First-principles data

Dicarbonyl(methylcyclopentadienyl)(nitrosyl)molybdenum adsorbed on a full inhibitor layer of butanethiol (bound by BuSH → C4H9* + S* + ½ H2; 2.7 per nm²) on bare W(110) surface (1.48 nm² surface unit cell) was studied in transition-state theory on optB88-vdW//r2SCAN+rVV10 (remark: not checked against measurements; with estimated vibrations), where its Arrhenius activation energy of molecular desorption (250 °C) equals 0.83 eV, its log10 of the rate constant of molecular desorption in s⁻¹ (150 °C) equals 8.0, its log10 of the rate constant of molecular desorption in s⁻¹ (250 °C) equals 9.9 and its log10 of the rate constant of molecular desorption in s⁻¹ (350 °C) equals 11.2.
Within LAK, PdHfSi (Pnma, orthorhombic) (r2SCAN-relaxed structure, b < a < c) (remark: its Fermi surface is small, so slight doping could change this greatly) is found to have a ballistic conductance per area (across the (111) plane) of 0.0496 ×10¹⁵ S/m².
gaseous Co(OH)⁺ (quartet, cation of: hydroxocobalt) was studied in ωB97X-D3(BJ), where its Hirshfeld charge on the Co atom equals 1.03 e, its Hirshfeld charge on the hydroxo ligand equals -0.03 e, its Hirshfeld spin population on the Co atom equals 2.65 and its Hirshfeld spin population on the hydroxo ligand equals 0.36.
Within HSE06 ΔSCF on r2SCAN+rVV10 geometries, a Si atom (bonded to 2 Cl, and to O of the surface) of intact adsorbed SiCl2 on α-cristobalite SiO2(101) with 4.9 single silanols per nm² (coverage 0.61 per nm²) (remark: its lab check passed, but had no case like this; at best metastable, as a reacted form is lower) is found to have a core-level Si 2p3/2 binding energy (from the vacuum level of the adsorbate-free surface, calibrated to one measured line) of 108.00 eV and a core-level Si 2p3/2 binding-energy shift (relative to the substrate's own line) of -0.69 eV.